Formula	Space group	Case	Theory	Remark	Overall reaction energy per removed atom [eV]
(01-12) GaF₃ with one additional GaF₃ unit	-	reaction Ga* + 3 F* + HNMe2(g) → GaF2(NMe2)(g) + HF(g) at the added Ga atom (originally bonded to 6 F), periodic surface cell, 2.01 nm² in area	ωB97M-V//r2SCAN+rVV10	r2SCAN+rVV10 missed its lab check on which materials etch	3.01
SnF₄(001) facet	-	reaction Sn* + 4 F* + 4 HNMe2(g) → Sn vacancy + Sn(NMe2)4(g) + 4 HF(g) at a top Sn atom (originally bonded to 6 F), periodic surface cell, 1.65 nm² in area	HSE06-D3(BJ)//r2SCAN+rVV10	r2SCAN+rVV10 missed its lab check on which materials etch	6.07
alpha-AlF₃ (01-12), 6-fold coordinated site	-	reaction Al* + 3 F* + 3 CH4(g) → Al vacancy + Al(CH3)3(g) + 3 HF(g) at a top Al atom (originally bonded to 6 F), periodic surface cell, 1.92 nm² in area	HSE06-D3(BJ)//r2SCAN+rVV10	r2SCAN+rVV10 missed its lab check on which materials etch	10.88
fluorinated monoclinic HfO2(-111), with 18.3 F per nm²	-	reaction Hf* + 4 F* + Hdmae(g) → Hf vacancy + HfF3(dmae)(g) + HF(g) (dmae = 2-dimethylaminoethoxide) at a top Hf atom (originally bonded to 6 F; already out on the surface, 6.3 Å from its lattice site), in a rebuilt form of the surface, 1.31 nm² cell	ωB97M-V//r2SCAN+rVV10	r2SCAN+rVV10 missed its lab check on which materials etch; the surface has many rebuilt forms, and lower ones may exist; the surface is metastable, as it has a lower form	2.20
β-phase ZrF₄(100) with a single added ZrF₄ unit	-	reaction Zr* + 4 F* + 2 CO(g) → ZrF4(CO)2(g) at the added Zr atom (originally bonded to 6 F), periodic surface cell, 1.54 nm² in area	r2SCAN+rVV10	not checked against measurements	1.41
periodic bulk crystal of ScF₃	Pm-3m	etch reaction ScF3(s) + 3 H2O(g) → Sc(OH)3(g) + 3 HF(g)	RPBE//r2SCAN+rVV10	only r2SCAN+rVV10 has a lab check's verdict	4.46
BaF2(111)	-	reaction Ba* + 2 F* + 2 CH3OH(g) → Ba vacancy + Ba(OCH3)2(g) + 2 HF(g) at a top Ba atom (originally bonded to 7 F), 1.48 nm² cell	RPBE//r2SCAN+rVV10	r2SCAN+rVV10 missed its lab check on which materials etch	5.84
beta-ZrF₄ (-111)	-	reaction Zr* + 4 F* + 2 SiI4(g) → Zr vacancy + ZrF2I2(g) + 2 SiFI3(g) at a top Zr atom (originally bonded to 6 F), periodic surface cell, 1.80 nm² in area	r2SCAN+rVV10	this method missed its lab check on which materials etch	2.20